Computed values

## Zn2C3 [C2/m]
r2SCAN results
theoretical density: 4.782 g/cm³
mean NN distance: 1.623 Å
cell parameter a: 6.158 Å
b-axis length: 3.586 Å
c: 5.746 Å
β (conventional cell): 114.1 deg

## TiAl7 [P2/m]
r2SCAN results
cell parameter a: 4.914 Å
b-axis length: 2.868 Å
c: 9.200 Å
theoretical density: 3.069 g/cm³
mean NN distance: 2.768 Å
β (conventional cell): 98.93 deg

## Mo1 Pt1 [P21/m, #11]
HSE06 results
calculated energy gap: 0.00 eV

## Al2 Ga1 In1 Se3 Te1 [Cm, #8]
rev-vdW-DF2 results
hole effective mass (harmonic mean over directions): 0.293 m_e

## 3C-SiC [F-43m], +1.5% shear strain between [110] and [001]
PBEsol results
εs: 10.4
measured: unstrained SiC (3C, F-43m): static permittivity = 9.7 (298 K)

## LaYPd2 [P4/mmm]
PET-OMat-S (machine-learned potential) results
V/N: 23.3 Å³ per atom

## MgSnF6 [Fm-3m]
r2SCAN results
calculated energy gap: 6.13 eV

## C5 Nb1 Si3 Ta1 [P3m1, #156], at 1.5 GPa
r2SCAN results
ab-plane electron-phonon resistivity at 300 K: 122.7 μΩ·cm
phonon-limited resistivity along the c axis at 300 K: 629.2 μΩ·cm
λe-ph: 1.495
mean free path of electrons at 300 K: 1.849 nm

## Ag1 Pd2 Sc1 [P4/mmm, #123], on the lattice of ScPd2Cu
HSE06 results
remark: without LO-TO splitting
highest-frequency Γ mode without LO–TO splitting: 246 1/cm

## Ti2CuAl8 [P4/mmm]
PBEsol results
electron-phonon resistivity at 300 K: 28.1 μΩ·cm

## Ba2SiS2Se2 [P21/m]
r2SCAN results
mean electronic dielectric constant ε∞: 4.705
static refractive index n(0) averaged over directions: 2.169

## AlB4N4P [R3m], +2.4% shear strain between [11-20] and [1-100]
PET-OMat-S (machine-learned potential) results
remark: without LO-TO splitting
highest-frequency Γ mode without LO–TO splitting: 1144 1/cm